Computed values

Calculations on Rb2Li2Mg3H5F5 (Immm, no. 71) with r2SCAN+rVV10 yield an enthalpy of formation of -1.93 eV per atom. With r2SCAN+U, we obtain for NpWO6 (I4/m, no. 87) an enthalpy of formation of -2.57 eV per atom. With DFT (r2SCAN), we obtain for MgAl (Pm-3m, no. 221) an enthalpy of formation of 0.08 eV per atom. With PBE0, we obtain for AcZrNbO6 (P21/c, no. 14) an enthalpy of formation of -3.36 eV per atom. With DFT (r2SCAN), we obtain for KNb3C2S2 (P63/mmc, no. 194) an enthalpy of formation of -0.92 eV per atom. Calculations on BeGaNS (R3m, no. 160) with DFT (r2SCAN) yield an enthalpy of formation of -0.92 eV per atom. Calculations on NaYCu2O4 (I4/mmm, no. 139) with r2SCAN+U yield an enthalpy of formation of -1.89 eV per atom. With hybrid DFT (HSE06), we obtain for BaB2C8 (Cm, no. 8) an enthalpy of formation of -0.18 eV per atom. Calculations on Ca4MgRu (F-43m) with DFT (r2SCAN) yield an enthalpy of formation of 0.04 eV per atom. Calculations on CaCo2Si2 (I4/mmm, no. 139) with DFT-PBEsol yield an enthalpy of formation of -0.68 eV per atom. Calculations on Pd2P3S (C2/c, no. 15) with r2SCAN+rVV10 yield an enthalpy of formation of -0.49 eV per atom. With r2SCAN+rVV10, we obtain for PbSnGeTe3 (Cm, no. 8) an enthalpy of formation of -0.25 eV per atom. Calculations on Mg2TiH6 (P-3m1, no. 164) with DFT (r2SCAN) yield an enthalpy of formation of -0.31 eV per atom. With r2SCAN+rVV10, we obtain for MgCdZn2Se4 (I-42m) an enthalpy of formation of -0.94 eV per atom. With DFT (r2SCAN), we obtain for Ca2Al3Si5 (Pm, no. 6) an enthalpy of formation of -0.26 eV per atom. Calculations on NaRhGeO4 (P4122, no. 91) with DFT (r2SCAN) yield an enthalpy of formation of -1.58 eV per atom. With hybrid DFT (HSE06), we obtain for HgTiO3 (R-3, no. 148) an enthalpy of formation of -1.97 eV per atom. Calculations on Na2ZnSn4Ge (I-42d, no. 122) with DFT (r2SCAN) yield an enthalpy of formation of -0.16 eV per atom. With r2SCAN+U, we obtain for Ni4Nb2O9 (P-3c1, no. 165) an enthalpy of formation of -2.06 eV per atom. Calculations on HfTi2O6 (P21/c) with hybrid DFT (HSE06) yield an enthalpy of formation of -3.32 eV per atom. With r2SCAN+rVV10, we obtain for ordered KAs0.5P0.5 (P212121, no. 19) an enthalpy of formation of -0.57 eV per atom. With DFT (r2SCAN), we obtain for TaWN2 (P63/mmc, no. 194) an enthalpy of formation of -0.77 eV per atom. Calculations on La2IrSi (Amm2, no. 38) with DFT (r2SCAN) yield an enthalpy of formation of -0.83 eV per atom. Calculations on Cd4SbP3 (Pc) with DFT (r2SCAN) yield an enthalpy of formation of -0.11 eV per atom.